At the one-shot HSE06 on r2SCAN+rVV10 orbitals and geometries level, a free-standing (100) slab of polar orthorhombic (Pca21) HfO₂ with 6 cation layers (1×2 surface cell, polar axis c, bare, 1 Ba on the Hf sublattice and 1 O vacancy per 51 Å² cell, defects in the middle layers) (remark: not checked against measurements) shows an E_sol per Ba (rocksalt BaO → monoclinic HfO₂) of 1.760 eV per Ba.